Simulation summary

Crystal, Symmetry, Case, Theory, Density of states within about 0.4 eV of the Fermi level [states/eV per atom]
Ti3Ir2Ge3, "P-62m, No. 189", "Al_Ge, site fraction 1/9", PBEsol, 0.627